Computed values

Task: estimate the TASK on r2SCAN geometries result for α-Ga2O3 (R-3c) doped with F on 4.17% of the O sites (2.6×10²¹ cm⁻³) (periodic array of neutral dopants, at the undoped r2SCAN lattice, no spin-orbit coupling) (remark: not checked against measurements).
Answer: free-electron-to-donor ratio n/ND 1

Task: estimate the HSE06 on r2SCAN geometries result for AlAs (F-43m) with Si on 6.25% of the Al sites (1.4×10²¹ cm⁻³) (periodic array of neutral dopants, at the undoped r2SCAN lattice, no spin-orbit coupling) (remark: not checked against measurements).
Answer: free-electron-to-donor ratio n/ND 1 and computed EC − EV of the undoped host 2.085 eV

Task: estimate the r2SCAN result for In2O3 (cubic, Ia-3) with a substitutional Re content of 9.5×10²⁰/cm³ (3.12% of In lattice sites) (periodic array of neutral dopants, site beside 6 O, at the undoped r2SCAN lattice, site symmetry -3, no spin-orbit coupling) (remark: not checked against measurements; one dopant per cell can't show mixed charge states).
Answer: free-electron-to-donor ratio n/ND 1

Q: What does LAK on r2SCAN geometries give for β-Ga2O3:Re (C2/m) with [Re] = 1.6×10²¹ cm⁻³ (4.17% of the Ga sites) (periodic array of neutral dopants, site beside 6 O, at the undoped r2SCAN lattice, site symmetry m, no spin-orbit coupling) (remark: not checked against measurements; one dopant per cell can't show mixed charge states; dopant states pin the Fermi level, so the carrier count is an estimate)?
A: The free-electron-to-donor ratio n/ND is 0.19.

Q: What does TASK on r2SCAN geometries give for In-site-doped InSb (F-43m) with 9.0×10²⁰ Sn atoms per cm³ (6.25% of that sublattice) (periodic array of neutral dopants, at the undoped r2SCAN+rVV10 lattice, no spin-orbit coupling) (remark: not checked against measurements)?
A: The free-electron-to-donor ratio n/ND is 1.

Task: estimate the HSE06 on r2SCAN geometries result for rutile-phase GeO2 (space group P42/mnm) with 3.12% of the O atoms replaced by Cl (2.2×10²¹ cm⁻³) (periodic array of neutral dopants, at the undoped r2SCAN lattice, no spin-orbit coupling) (remark: not checked against measurements).
Answer: free-electron-to-donor ratio n/ND 1 and computed EC − EV of the undoped host 3.719 eV

Task: estimate the LAK on r2SCAN geometries result for Ga_Zn-doped Zn2SnO4 (P4122) at 3.12% Zn-site occupancy, 7.7×10²⁰ cm⁻³ (periodic array of neutral dopants, site beside 6 O, at the undoped r2SCAN lattice, site symmetry 2, no spin-orbit coupling) (remark: not checked against measurements; another form is close in energy, and other methods may prefer it).
Answer: free-electron-to-donor ratio n/ND 1

Task: estimate the r2SCAN result for InSb (F-43m) with Se on 1.56% of the Sb sites (2.3×10²⁰ cm⁻³) (periodic array of neutral dopants, at the undoped r2SCAN+rVV10 lattice, no spin-orbit coupling) (remark: not checked against measurements).
Answer: free-electron-to-donor ratio n/ND 1